Q: What does r2SCAN+D3(BJ) give for an isolated sheet of Mo3WS4Se4 in R3m (2 layers) (remark: doubtful)?
A: The electron affinity is 3.75 eV.